First-principles data

Within DFT-PBEsol, interstitial Si in zinc-blende InAs [F-43m] (charge +2) is found to have an interatomic separation r(Si-As) for the 4 As atoms closest to Si of 2.59 Å and an interatomic separation r(Si-In) for the 6 In atoms closest to Si of 3.21 Å.